Compound & Symmetry & Case & Functional & Remark & Result \\
\hline
4H-CSi & P6$_{3}$mc, hexagonal & F at an interstitial site next to F incorporated on the C sublattice ($\mathrm{F_{i}}$–$\mathrm{F_{C}}$), at the k site of C, total magnetic moment 0 μ_B for q = +2 and 1 μ_B for q = +1 & DFT (r2SCAN) & from an extrapolated curve; such barriers missed their lab check, and real ones can be far lower & classical barrier to electron trapping by the defect in charge state +2, from configuration-coordinate curves 0.67 eV \\
amorphous In-Zn oxide (In:Zn = 1:2) & - & O atom (bonded to 1 In and 3 Zn; 3.43 Å from the defect) at interstitial H (charge -1; as a hydroxyl; nearest metals Zn at 2.5 Å, Zn at 2.7 Å, In at 2.8 Å, Zn at 2.8 Å and In at 3.1 Å) & HSE06 on r2SCAN geometries & such values missed their lab check; a learned potential made the glass; it may ionize in a larger cell; metals trap two of the electrons, and in HSE06 such forms are almost never as stable as charge +1; includes a lasting rearrangement of the glass & ¹⁷O NMR quadrupolar coupling parameter C_Q -1.31 MHz \\
amorphous In-Ga-Zn oxide (In:Ga:Zn = 2:3:1) & - & O atom (neighbours Ga at 1.83 Å (which has 4 O), In at 2.12 Å (4 O), In at 2.13 Å (4 O); 2.69 Å from the defect) at an O vacancy (charge 0; the missing O was bonded to 3 In; nearest metals In at 1.4 Å, In at 2.1 Å, In at 2.2 Å, Ga at 3.1 Å and Zn at 3.3 Å), 1 eV broadening, energy scale calibrated to ZnO's measured peak & r2SCAN with a full core hole & not checked against measurements; a learned potential made the glass & O K-edge σ$_{abs}$ at peak 1 of 4 0.53 Mb; O K-edge absorption cross section at the 2nd of 4 peaks 0.88 Mb; σ$_{abs}$ at the 3rd of 4 O K-edge peaks 0.87 Mb; oxygen K-edge X-ray absorption cross section at peak 4 of 4 0.36 Mb \\
amorphous In-Ga-Zn oxide (In:Ga:Zn = 1:4:1) & - & Ga atom (bonded to 4 O at 1.82 to 1.88 Å) (the 3rd highest in coupling of 3 such), defect-free, quenched sample 6 & r2SCAN with semicore states & such values missed their lab check; a learned potential made the glass & C_Q(⁷¹Ga) -14.3 MHz \\
Au & Fm$\bar{3}$m, cubic & self-supporting film (orientation (111), thickness 0.71 nm), slab of 3 atomic layers, ordered O adlayer (6.8 atoms/nm²) on the top surface, 300 K, transport along [1$\bar{2}$1] & PBEsol + non-self-consistent spin-orbit coupling on rescaled r2SCAN geometries & not checked against measurements; partly reconstructed from the ideal cut & width-normalized ballistic conductance 5.01 G₀/nm; ballistic electrical conductance divided by cross-section area 0.549 ×10¹⁵ S/m²; ratio of ballistic conductance per cross-sectional area to that of the bulk 0.621; conductivity normalised by its bulk value at the same constant τ 0.468; G$_{bal}$/G$_{bal}$,clean along the same crystal direction 0.596 \\
a Si dangling bond (backed by three Si) near the interface of SiO2 on Si0.75Ge0.25(001) strained to Si & - & 0.8 Å into the Si0.75Ge0.25 from interface 2, total charge 0, reaction: Si• + H2 → Si-H + H & HISS & one path at one site in one model; an end point may not be fully relaxed; the same calculation in HSE06 missed its lab check & E(separated products) − E(separated reactants) 1.10 eV \\
H-terminated Si(100)-(2×1) with one H per dimer atom & - & reaction Si-H* + SiH3Me → Si-SiH2Me* + H2 (ligand exchange on a hydrogen-ended surface), calculated in a cell of 1.18 square nanometers & HSE06-D3(BJ)//r2SCAN+rVV10 with a CCSD(T) cluster correction & not checked against measurements; a lower path may exist; a state may be no true minimum & reverse barrier from the adsorbed products 2.72 eV \\
thermal ALD of Rh on Rh(211) from Rh(EtCp)(chd), then H2 & - & doses: 10 Pa for 2 s then 100 Pa for 10 s, with 5 s purges, chd: 1,3-cyclohexadiene & a mean-field microkinetic model on rev-vdW-DF2 (worse than guessing on published processes) & this model missed its lab check; every site acts as a step edge in the model; the precursor already loosens a ligand as it lands; the model has no sink for the precursor's carbon, so any that stays limits growth; self-limited growth & net GPC (Rh, 400 °C) 1.8 atoms/nm² \\
thermal ALD of Al3Ti on Al-terminated Al3Ti(110) from Ti(N(CH3)2)4, then Al(C2H5)3 & - & doses: 10 Pa for 2 s then 100 Pa for 10 s, with 5 s purges & a mean-field microkinetic model on rev-vdW-DF2 (worse than guessing on published processes) & this model missed its lab check; the model has no sink for the precursor's carbon, so any that stays limits growth; saturation is unsure, as dense layers rebuild the surface; the cycles deposit an excess of the co-reactant's metal, with solid C favoured; the co-reactant alone keeps depositing its own metal; not yet steady & net GPC (Al, 400 °C) 6.2 atoms/nm² \\
rutile GeO$_{2}$ & P4$_{2}$/mnm, tetragonal & Ni incorporated on the Ge sublattice ($\mathrm{Ni_{Ge}}$), net magnetization 1 μB (q = -1), 2 μB (q = -2) & r2SCAN + one-dimensional multiphonon theory with HSE06 coupling & other routes probably dominate; such values missed their lab check badly, and real capture can be far faster & direct nonradiative multiphonon hole capture cross section at room temperature, initial charge state -2 7.6e-22 cm² \\
hydroxyl-covered monoclinic HfO$_{2}$($\bar{1}$11) with OH densities of 2.3 nm⁻² (terminal) and 2.3 nm⁻² (bridging) & - & surface O atom (bonded to 2 Hf, and to C of the adsorbate; 0.8 Å below the adsorbate-free surface's top heavy atom) beside intact adsorbed C2H2, 0.76 nm⁻² coverage & r2SCAN ΔSCF on r2SCAN+rVV10 geometries & its lab check passed, but had no case like this; a bond of the surface opens & O 1s core ionization energy (relative to the vacuum level of the surface with no adsorbate, calibrated using one experimental peak) 536.70 eV; ΔBE(O 1s) vs. the substrate peak 1.50 eV; initial-state contribution to the O 1s core-level shift relative to the substrate peak 1.03 eV; final-state term of ΔE$_{B}$(O 1s) relative to the substrate peak 0.47 eV \\
ferroelectric orthorhombic (Pca2_1) Hf$_{0.5}$Zr$_{0.5}$O$_{2}$ with 1.56% uncompensated oxygen vacancies (per O site) & - & (111) film, +2% biaxial strain, Hf$_{16}$Zr$_{16}$O$_{63}$ SQS cell, homogeneous polarization switching via Pbcm with O crossing the cation planes & DFT-PBEsol & the same calculation in r2SCAN+rVV10 missed its lab check; real films switch at far lower fields & ideal coercive field from the steepest point of the switching energy profile, forward 16.0 MV/cm; backward-switching intrinsic E$_{c}$, from the steepest gradient of the energy–polarization path 16.7 MV/cm \\
amorphous In-Ga-Zn oxide (In:Ga:Zn = 1:1:2) & - & O atom (bonded to 1 In and 2 Zn at 1.82 to 2.14 Å), defect-free, quenched sample 8 & LAK on r2SCAN geometries & such values missed their lab check; a learned potential made the glass & ¹⁷O NMR quadrupolar coupling parameter C_Q 3.50 MHz \\
α-cristobalite SiO2(101) with 4.9 single silanols per nm² & - & V atom (in C6H18N3V; bonded to 3 N, and to O of the surface) of the adsorbed product of the step O-H* + V(NMe2)4 → O-V(NMe2)3* + HNMe2, coverage 0.61 per nm² & r2SCAN ΔSCF on r2SCAN+rVV10 geometries & its lab check passed, but had no case like this; its calibration, in a metal, may not carry over; the product may have lower forms; about the mean of a spin-split line; less sure for a transition metal in a compound & V 2p3/2 core ionization energy (relative to the vacuum level of the surface with no adsorbate, calibrated using one experimental peak) 520.11 eV \\
amorphous In-Ga-Zn oxide (In:Ga:Zn = 3:2:1) & - & O atom (bonded to 1 In, 2 Ga and 1 Zn at 1.84 to 2.62 Å), defect-free, quenched sample 3 & LAK on r2SCAN geometries & such values missed their lab check; a learned potential made the glass; the sign means little, as η is near 1 & ¹⁷O NMR quadrupolar coupling parameter C_Q 2.57 MHz \\
a-In-Zn-O (cation ratio In:Zn = 2:1) & - & In atom (bonded to 6 O; to 5 O without the defect; 3.50 Å from the defect) at an O vacancy holding two H (charge +2; as one H on metal and a hydroxyl; the missing O was bonded to 4 In; nearest metals In at 1.9 Å, In at 2.0 Å, In at 2.4 Å, In at 2.6 Å and In at 3.3 Å) & DFT (r2SCAN) & not checked against measurements; a learned potential made the glass; includes a lasting rearrangement of the glass; without the cell's charged background, about 0.2 eV higher per unit of positive charge; with the core hole its sign may differ & In 1s XPS binding energy shift (initial-state approximation) referenced to the mean of all In sites in the defect-free film 0.28 eV; initial-state indium 1s core-electron binding energy minus that of the same atom without the defect 0.07 eV \\